Simulation summary

A free-standing wire, 1.05 nm across and running along [0001], of Co (cobalt) [P6<sub>3</sub>/mmc, No. 194] (33 atoms per repeat) was studied in PBEsol (remark: a lower magnetic state may have been missed), where its maximum atomic magnetic moment equals 2.04 μB, its lowest signed atom-resolved magnetic moment (positive along the largest moment) equals 1.56 μB and its net magnetic moment per 33-atom cell (sum of atomic moments) equals 57.18 μB.
Within PBEsol on rescaled r²SCAN geometries, an unsupported (100) film with a thickness of 0.66 nm, made of CoSi (cobalt monosilicide) [P2<sub>1</sub>3, No. 198] (12 atomic layers, both faces Co/Si-terminated and cut 0.87 Å above the next Co/Si layer, with 5.2 H atoms/nm² adsorbed in an ordered layer on the top face) is found to have a maximum atomic magnetic moment of 0.53 μB, a lowest signed atom-resolved magnetic moment (positive along the largest moment) of -0.10 μB and a net magnetic moment per 13-atom cell (sum of atomic moments) of 0.23 μB.